First-principles data

Calculations on CsCl-type CdSc (crystal structure from r2SCAN) with r²SCAN yield a resistivity–mean free path product, constant-λ approximation of 11.8 ×10⁻¹⁶ Ω m².
With r2SCAN ΔSCF on r2SCAN+rVV10 geometries, we obtain for an S atom (in C2H5S; bonded to C, and to Si of the surface) of reacted EtSH (split into C2H5S (on Si) and H (on Si)) on bare Si(100), with buckled dimers (p(2×2)) (coverage 0.85 per nm²) (remark: its lab check passed, but had no case like this; other products may be lower) a S 2p3/2 core ionization energy (relative to the vacuum level of the surface with no adsorbate, calibrated using one experimental peak) of 167.19 eV.
With harmonic transition-state theory on RPBE//rev-vdW-DF2, we obtain for the reaction HN(CH3)2* → N(CH3)2* + H* on Si-terminated NbSi2(10-12) a log10(kf/s⁻¹) at 200 °C of 3.4, a log10(kf/s⁻¹) at 300 °C of 5.0, a log10(kf/s⁻¹) at 400 °C of 6.2, a log10 of the reverse rate coefficient in s⁻¹ per surface site at 300 °C, for unit coverages of the reacting species of 2.5 and a log10 of the probability of reaction per surface impingement from the gas at 300 °C of -8.4.
Calculations on the gas-phase reaction CoCp(cod) + NH3 → Co(NH2)(cod) + CpH (cod: 1,5-cyclooctadiene) with ωB97M-V//PBE0-D3(BJ) (remark: not checked against measurements; the products need a change of spin; the barrier from the reactants' complex may be much higher) yield a ΔH‡ (298 K), one step, relative to separated reactants of 209.3 kJ mol⁻¹, a Gibbs free energy of activation at 298 K and 1 bar (one step, relative to separated reactants) of 252 kJ mol⁻¹, a Gibbs free energy of activation at 500 K and 1 bar (one step, relative to separated reactants) of 282 kJ mol⁻¹ and a Gibbs free energy of activation at 700 K and 1 bar (one step, relative to separated reactants) of 312 kJ mol⁻¹.
Calculations on rock-salt SnSb in Fm-3m (crystal structure from r2SCAN) with HSE06 + Boltzmann transport with a constant relaxation time (remark: the same calculation in r2SCAN missed its lab check on Hall coefficients for a constant mean free path; without dispersion, so weakly bound layers or chains may lie too far apart) yield an ordinary Hall coefficient R0 in the weak-field limit at 295 K (negative for electron-like carriers) of -1.81 ×10⁻¹⁰ m³/C.
Calculations on an O atom (bonded to 1 In, 2 Ga and 1 Zn; 3.29 Å from the defect) at an O vacancy holding one H (charge -1; as H on metal; the missing O was bonded to 2 In and 1 Ga; nearest metals Ga at 2.1 Å, Ga at 2.3 Å, In at 2.6 Å, In at 2.8 Å and In at 3.5 Å) in amorphous InGaZnO4 with r²SCAN (remark: such values missed their lab check; a learned potential made the glass; it may ionize in a larger cell; metals trap two of the electrons, and in HSE06 such forms are almost never as stable as charge +1; the sign means little, as η is near 1) yield a ¹⁷O quadrupole coupling C_Q (eQV_zz/h) of 3.89 MHz and a quadrupolar asymmetry parameter ηQ of 0.96.
With rev-vdW-DF2//r2SCAN+rVV10, we obtain for an inhibitor layer of methoxytrimethylsilane (bound by SiMe3(OMe) → SiC4H11O* + ½ H2) on bare ruthenium(0001) (1.57 nm² supercell) (remark: r2SCAN+rVV10 missed its lab check on layers' densities and losses) a reaction energy per additional molecule on increasing the coverage from 0 to 0.6 nm⁻² of -0.97 eV.
With RPBE//r2SCAN+rVV10, we obtain for a neutral In atom on Si's site in Cl-covered Si(001)-2×1 (2.36 nm² surface cell) (remark: r2SCAN+rVV10 missed its lab check) an energy of the atom in the outermost layer relative to the ninth layer of -0.61 eV, an energy change on moving the atom from the ninth to the second layer of -0.19 eV, a ΔE(9→3) between dimer rows, negative when favorable of -0.35 eV, an energy of the atom in the third layer under a dimer row relative to the ninth layer of 0.02 eV, a segregation energy from layer 9 to layer 4 (between dimer rows), negative if favorable of -0.28 eV and an E_seg(9→4), site below a dimer row, negative = favourable of 0.14 eV.
With transition-state theory on ωB97M-V//r2SCAN+rVV10, we obtain for the reaction O-H* + Ru(tmm)(CO)3 → O-Ru(CO)3(tmm·H)* (Ru(tmm)(CO)3 = tricarbonyl(trimethylenemethane)ruthenium) at a full inhibitor layer of (dimethylamino)trimethylsilane (bound by SiMe3(NMe2) + H* → SiC3H9* + C2H7N; 3.9 per nm²) on amorphous Ta2O5 surface bearing 4.7 OH groups per nm² (A = 1.27 nm², P = 10 Pa) (remark: not checked against measurements; a structure isn't fully relaxed; from a constrained structure, not a true saddle; one patch of a glass that a learned potential made; the final products' energy is unknown; the slab has a lower form; with estimated vibrations) a log10 of the site-normalized net reaction rate in s⁻¹ at 150 °C, with competing channels neglected of -65.7, a log10 of the site-normalized net reaction rate in s⁻¹ at 250 °C, with competing channels neglected of -53.3 and a log10 of the site-normalized net reaction rate in s⁻¹ at 350 °C, with competing channels neglected of -44.8.
With r2SCAN+rVV10, we obtain for bis(cyclopentadienyl)dihydridomolybdenum adsorbed on OH-terminated a-MoO3 (4.1 OH/nm²) as a model for molybdenum native oxide (1.46 nm² supercell) (remark: not checked against measurements; one patch of a glass that a learned potential made) a molecular ΔE_ads (negative for binding) of -2.12 eV.
Calculations on MoF6_ads on molybdenum (111) with RPBE//rev-vdW-DF2 (remark: the same calculation in rev-vdW-DF2 missed its lab check) yield a binding energy to the surface (negative if bound) of -2.60 eV and an E_form (ref. Mo(s), HF(g), H2(g)) of -3.74 eV.
With r²SCAN, we obtain for Y on In's site in bixbyite In2O3 in Ia-3 (charge 0, on the In site with 6 O at 2.13 to 2.23 Å, atom: In with 6 O at 2.13 to 2.23 Å, 5.1 Å from the defect) a net Bader charge on In in the ground state of 1.93 e and a Bader charge difference Δq of In (defective minus pristine crystal) of 0.00 e.
Calculations on gaseous RhOBr2 (name: dibromooxorhodium) with ωB97M-V//ωB97X-D3(BJ) (remark: not checked against measurements) yield a vertical ionization energy of 10.19 eV, a first adiabatic ionization energy of 10.14 eV, an adiabatic electron affinity (AEA) of 3.66 eV and a VDE (anion) of 4.27 eV.
Calculations on a top Si atom (originally bonded to 3 O and 1 F) carrying 1 HCOO (the surface has 1 F fewer) on α-cristobalite SiO2(101) slab with a surface concentration of 4.9 F atoms per nm² (1.63 nm² surface cell) with r2SCAN+rVV10 yield a QTAIM charge of the Si atom of 3.35 e, a total ligand charge by Bader partitioning of -0.83 e, an outward atomic displacement of Si of 0.00 angstrom, a shortest Si–surface bond length of 1.61 angstrom and a number of surface bonds retained by the Si atom of 3.
With r²SCAN, we obtain for the Σ3 (110)/(114)[1-10] asymmetric tilt grain boundary in fcc Al a radius of the largest empty sphere, measured to the nearest atom center of 2.13 angstrom.
With harmonic transition-state theory on r2SCAN+rVV10//rev-vdW-DF2, we obtain for the reaction Ti(C2H4)Cl3* → TiCl3* + C2H4* on Al-terminated Al3Ti(110) (remark: the same calculation in rev-vdW-DF2 missed its lab check on barriers; may include the slab's own magnetism) a log10 of the reverse rate coefficient in s⁻¹ per surface site at 300 °C, for unit coverages of the reacting species of 10.7.